First-principles data

At the r²SCAN level, a Zn atom (bonded to 5 O; 3.06 Å from the defect) at interstitial H (charge -1; as a hydroxyl; nearest metals Zn at 2.3 Å, Zn at 2.4 Å, Ga at 3.0 Å, In at 3.0 Å and Zn at 3.0 Å) in low-density non-crystalline InGaZnO$_{4}$ (mass density 5.53 g/cm³) (remark: such values missed their lab check; a learned potential made the glass; metals trap two of the electrons, and in HSE06 such forms are almost never as stable as charge +1; includes a lasting rearrangement of the glass) shows a quadrupole coupling C_Q of ⁶⁷Zn of -26.0 MHz and a field-gradient asymmetry η of 0.71.
At the HSE06 ΔSCF on r2SCAN+rVV10 geometries level, a surface Si atom (bonded to 3 O, and to N of the adsorbate; 1.4 Å below the adsorbate-free surface's top heavy atom) beside reacted Ta(NMe2)5 (split into C8H24N4Ta (on O) and C2H6N (on Si)) on dehydrated a-SiO$_{2}$ surface carrying free OH groups (1.4 per nm²) alongside strained, exposed Si atoms (θ = 0.69 nm⁻²) (remark: its lab check passed, but had no case like this; one small patch, and a learned potential made the glass; the surface is metastable, as it has a lower form; other products may be lower) shows a core-level Si 2p3/2 binding energy (from the vacuum level of the adsorbate-free surface, calibrated to one measured line) of 108.34 eV and a core-level Si 2p3/2 binding-energy shift (relative to the substrate's own line) of -0.52 eV.